cubic Cu5Rh5B2 (space group F-43m, #216) was studied in r2SCAN, where its occupation n_4d per Rh atom equals 8.3, its DOS-weighted average of E − EF over occupied Rh 4d states equals -2.88 eV, its occupation n_3d per Cu atom equals 9.8, its DOS-weighted average of E − EF over occupied Cu 3d states equals -2.67 eV, its occupation n_2p per B atom equals 2.4 and its DOS-weighted average of E − EF over occupied B 2p states equals -4.83 eV.
orthorhombic ammonium aluminium borohydride (NH4Al(BH4)4) (space group Fddd, #70) was studied in r2SCAN+rVV10, where its occupation n_2p per B atom equals 2.7 and its occupied B 2p band center relative to the valence band maximum equals -1.07 eV.